{"compound": "La2MnIr4As3", "space_group": "C222", "system": "Sb substituting for As (4-fold site), 1 in 9", "method": "DFT (PBEsol)", "remark": "not the ground state; doubtful: it relaxed to a cell whose proportions differ from the given one's by over 8%", "density of states within about 0.4 eV of the Fermi level [states/eV per atom]": 0.599, "spin polarisation near the Fermi level [%]": -4.91, "net spin moment of the cell [μB]": 10.31, "largest spin moment on one atom [μB]": 3.281}
{"compound": "ZrHf3C2N2", "space_group": "R3m, no. 160", "system": "O_C (next to 3 Hf and 3 Zr), 1/8 substitution", "method": "DFT (PBEsol)", "density of states within about 0.4 eV of the Fermi level [states/eV per atom]": 0.255}
{"compound": "In4Se3S2", "space_group": "C2/m, no. 12", "system": "Sb_Se (5-fold site), Sb doping level: 11.1%", "method": "WC", "density of states within about 0.4 eV of the Fermi level [states/eV per atom]": 0.239}
{"compound": "V2WTaS8", "space_group": "Pmm2, no. 25", "system": "Sb_V (site 1 of 2), 1/4 substitution", "method": "r2SCAN+rVV10", "density of states within about 0.4 eV of the Fermi level [states/eV per atom]": 0.300, "spin polarisation near the Fermi level [%]": -15.39, "largest spin moment on one atom [μB]": 1.425}
{"compound": "Ni2LaSi2", "space_group": "P4/nmm, no. 129", "system": "neutral Si_Ni (4-fold site), supercell size: 30 atoms", "method": "rVV10", "density of states within about 0.4 eV of the Fermi level [states/eV per atom]": 0.533}
{"compound": "Po", "space_group": "R-3m", "system": "neutral C interstitial, 32-atom cell", "method": "HSE06 hybrid DFT", "density of states within about 0.4 eV of the Fermi level [states/eV per atom]": 0.496}
{"compound": "Ti5Si3", "space_group": "P63/mcm", "system": "Cd substituting for Si, 1 in 12", "method": "DFT (PBEsol)", "density of states within about 0.4 eV of the Fermi level [states/eV per atom]": 0.734}
{"compound": "RhIr3", "space_group": "P4/mmm, no. 123", "system": "neutral Ir_Rh, supercell size: 32 atoms", "method": "r2SCAN meta-GGA", "density of states within about 0.4 eV of the Fermi level [states/eV per atom]": 0.962}
{"compound": "TaNb2Ge6", "space_group": "C222", "system": "Bi substituting for Ge (next to 5 Ge, 2 Nb and 3 Ta), 4.17% Bi", "method": "DFT (PBEsol)", "density of states within about 0.4 eV of the Fermi level [states/eV per atom]": 0.357}
{"compound": "BiAuSr2", "space_group": "P4/mmm, no. 123", "system": "neutral V_Au, supercell size: 32 atoms", "method": "r2SCAN+SOC", "density of states within about 0.4 eV of the Fermi level [states/eV per atom]": 0.324}
{"compound": "Mo4C3Si", "space_group": "Pmm2", "system": "B substituting for C (site 2 of 3), 16.7% B", "method": "r2SCAN+SOC", "density of states within about 0.4 eV of the Fermi level [states/eV per atom]": 0.417}
{"compound": "Ta2Pt2Se5Te3", "space_group": "P3m1", "system": "neutral Li interstitial, 36-atom cell", "method": "rVV10", "density of states within about 0.4 eV of the Fermi level [states/eV per atom]": 0.453}